Calculated properties

## clean diamond(001)-2×1 slab, neutral Si atom on C's site, 1.01 nm² cell
RPBE//r2SCAN+rVV10 results
remark: r2SCAN+rVV10 missed its lab check; includes a rearrangement of the surface; its electronic state is in doubt
segregation energy to the first (top) atomic layer from the 9th (negative = energetically favored): -3.45 eV
E(layer 3, under a dimer row) − E(layer 9): -1.46 eV

## pristine NiSi(010) in the Pnma setting with b as the smallest lattice parameter, O atom (bonded to C and Ti) of intact adsorbed Ti(OiPr)4, coverage 0.44 per nm²
r2SCAN ΔSCF on r2SCAN+rVV10 geometries results
remark: not checked against measurements; the thin slab distorts; the surface is metastable, as it has a lower form; partly dissociated, with a bond stretched by over 18%
core-level O 1s binding-energy shift (relative to O bonded to C and Ti in gaseous Ti(OiPr)4, after adding the adsorbate-free surface's work function): 0.18 eV
initial-state part of the O 1s shift (relative to O bonded to C and Ti in gaseous Ti(OiPr)4, after adding the adsorbate-free surface's work function): 2.30 eV
final-state (screening) part of the O 1s shift (relative to O bonded to C and Ti in gaseous Ti(OiPr)4, after adding the adsorbate-free surface's work function): -2.12 eV

## monoclinic (P21/c) Hf0.5Zr0.5O2 with uncompensated vacancies on 3.12% of the O sites, clamped to the polar phase's (111) plane at 0% biaxial strain, in its own lowest orientation, one quasi-random Hf16Zr16O62 cell
DFT (PBEsol) results
remark: not checked against measurements; the monoclinic phase is strongly distorted
energy above the polar Pca2_1 film: 45.7 meV per formula unit

## wurtzite ZnO, lead dopant on a zinc site, net spin 1 μB at charge +1 and 0 μB at charge 0
DFT (r2SCAN) results
remark: such barriers missed their lab check, and real ones can be far lower
classical electron-capture energy barrier from the crossing of the configuration-coordinate curves, initial charge +1: 0.00 eV
ΔEb for e⁻ capture (Marcus), initial charge state +1: 0.00 eV
height of the crossing point above the initial-state minimum in the configuration coordinate diagram, hole capture at q = 0: 0.00 eV
Marcus barrier for valence-band hole capture by the 0 charge state: 0.00 eV

## C (space group Fd-3m), vanadium (V, which isn't a vacancy) on C's site, charge 0, spin 1/2, about D2d symmetry, nucleus: V with 12 C at 1.81 to 2.58 Å, part of the defect and with the most spin
DD-PBE0 on HSE06 geometries results
remark: transition-metal guests' couplings missed their lab check; the orbital term is left out, and may be large
vanadium-51 axial hyperfine parameter b (with A∥ = a + 2b): -86.8 MHz

## wurtzite AlN, magnesium-boron pair (Mg(Al)–B(Al)), charge 0, spin 1/2, about Cs symmetry, nucleus: Al with 4 N at 1.89 to 1.90 Å, 4.6 Å from the atom with the most spin, mean of 2 alike
hybrid DFT (HSE06) results
e²qQ/h of ²⁷Al: 1.03 MHz
asymmetry of the EFG tensor: 0.42
Voronoi atomic spin population ρ: 0.003 electrons
PAW-sphere p spin population of the atom: 0.002 electrons
d-orbital spin population in the atom's PAW sphere: 0.001 electrons

## single aluminum atom on the (110) face of rhodium
transition-state theory on r2SCAN+rVV10 with PBEsol's prefactor results
remark: this method missed its lab check on barriers; the slab's magnetism may be an artefact
surface-diffusion hop rate per path, lowest-barrier direction, 25 °C: 5.3e+08 s⁻¹
surface-diffusion hop rate per path, lowest-barrier direction, 100 °C: 3e+09 s⁻¹
surface-diffusion hop rate per path, lowest-barrier direction, 250 °C: 2.2e+10 s⁻¹
surface-diffusion hop rate per path, lowest-barrier direction, 400 °C: 6.6e+10 s⁻¹

## As vacancy–F complex in the interface region of Al2O3 on the As-terminated (001) surface of GaAs, 0.7 Å into the GaAs from interface 1, the upper As-terminated (001) face of GaAs against Al2O3
DFT (r2SCAN) results
remark: one site in one model; includes a wider rearrangement of the stack; the defect moves or rebonds away from this site; its depth differs with its charge; not checked against measurements
fluorine binding energy (> 0 if bound) relative to the interstitial 8.9 Å within GaAs, EF at mid-gap of GaAs: 3.29 eV
E_bind(F) w.r.t. F_i 8.9 Å into GaAs, positive if bound, EF at CBM(GaAs): 2.44 eV

## elementary step CH3CH2OH(ad) → CH3CHOH(ad) + H(ad) on acac-modified Mo(110) (ligand density 2.3 nm⁻²), 1.75 nm² cell, acac: acetylacetonate
rev-vdW-DF2 results
remark: this method missed its lab check on clean surfaces' barriers; the layer has a lower arrangement that the search missed; the clean surface's cell may differ in width
ΔEa,app (covered − clean), with gas-phase reference states: 0.40 eV

## quartz (SiO2) (space group P3221), carbon-carbon pair (C(O)–C(O)), in its lowest form at each charge
hybrid DFT (HSE06) results
remark: depends on the cell's size; not checked against measurements
lowest principal value of the force dipole tensor at defect charge q = 0 (positive when it dilates the crystal): -12.2 eV
middle principal value of the elastic dipole tensor Pij at q = 0 (positive = expands the crystal): -1.6 eV
elastic dipole tensor, max. principal value (q = 0, > 0 for expansion): 1.1 eV

## polar orthorhombic (Pca21) Hf0.75Zr0.25O2 with Si on 3.12% of the cation sites, stress-free, one quasi-random Hf23Zr8SiO64 cell, lowest unconstrained path found for polarization reversal in 32 formula units
HSE06 on r2SCAN+rVV10 geometries results
remark: not checked against measurements
ferroelectric switching energy barrier: 17.5 meV per formula unit

## amorphous InGaZnO4 with a surface OH density of 6.9 nm⁻², F atom (in F4Mo; bonded to Mo) of the adsorbed product of the step O-H* + O-MoF5* → (O)2MoF4* + HF (earlier: MoF6 binds at O-H and loses F as HF), coverage 0.86 per nm²
r2SCAN ΔSCF on r2SCAN+rVV10 geometries results
remark: its lab check passed, but had no case like this; one small patch, and a learned potential made the glass; the surface is metastable, as it has a lower form; the product may have lower forms
binding energy Eb of the fluorine 1s level with respect to the vacuum level of the surface without adsorbates (calibrated to one measured line): 690.47 eV

## clean Ni(111) single-crystal surface, ordered monolayer of the carboxylic acid C12H25NO2 (R-COOH → RCOO* + ½ H2, R = 11-aminoundecyl), 3.85 molecules per nm², 1 per cell
optB88-vdW on rev-vdW-DF2 geometries results
remark: not checked against measurements; uncertain by about 0.2 μB
adsorption-induced change in the spin magnetic moment of the ferromagnetic slab: 0.1 μB per molecule

## a-InGaZnO (In:Ga:Zn = 1:4:1), O atom (bonded to 1 In and 2 Ga at 1.84 to 2.16 Å), defect-free, quenched sample 5
LAK on r2SCAN geometries results
remark: such values missed their lab check; a learned potential made the glass
¹⁷O NMR quadrupolar coupling parameter C_Q: 5.74 MHz

## trigonal YOF, carbon interstitial
DFT (r2SCAN) results
remark: the spin is unsure; a lower state may be missing; this charge state isn't settled
on-site magnetic moment of C in the +1 charge state, integrated over the PAW sphere: 0.35 μ_B
on-site magnetic moment of C in the -1 charge state, integrated over the PAW sphere: 0.29 μ_B

## clean Si0.25Ge0.75(001)-2×1 slab, band of the antisymmetric As-H stretch of AsH2 bonded to Si (one mode per cell) at the reacting site after the step AsH3(g) → AsH2* + H* (at the two atoms of one dimer (bare Si and bare Si)), 2.5 nm² cell
rev-vdW-DF2 results
remark: the product may have lower forms
harmonic vibrational frequency: 2056 cm⁻¹